Calculated properties

Si, In-Te pair (In_Si–Te_Si), charge +1, atom: Si with 3 Si at 2.34 to 2.35 Å and 1 Te at 2.59 Å, 2.6 Å from the defect by r²SCAN ΔSCF (remark: such values missed their lab check; one k-point can split like atoms by about 0.3 eV; the frozen core may make Si's shifts 10 to 20% too large) => ΔE_B(Si 2p) relative to the perfect crystal 0.96 eV, initial-state term of ΔE_B(Si 2p) (defective minus perfect crystal) 1.01 eV, final-state term of the Si 2p CLS (referenced to the defect-free bulk) -0.05 eV
SiO2 on the polar faces of 4H-SiC, Si atom (bonded to 3 C at 1.80 to 1.81 Å; 2.4 Å from the defect's centre; 6.1 Å into the 4H-SiC from the interface at the Si face (0001) of 4H-SiC) at a C vacancy with 3 N in place of 3 Si beside it (charge +3; 3.7 Å into the 4H-SiC from the interface at the Si face (0001) of 4H-SiC) in a stack by PBEsol ΔSCF on HSE06 geometries (remark: atoms' shifts narrowly missed their lab check; one small model of the interface; includes a wider rearrangement of the stack; atoms move off their sites; the frozen core made Si's shifts 12% too large in test molecules) => Si 2p binding energy minus its average over interior sites of the 4H-SiC without the defect 0.90 eV, Si 2p initial-state shift with respect to the average binding energy in the interior of the 4H-SiC without the defect 1.67 eV, screening term in ΔE_B(Si 2p), with the mean line inside the defect-free 4H-SiC taken as zero -0.77 eV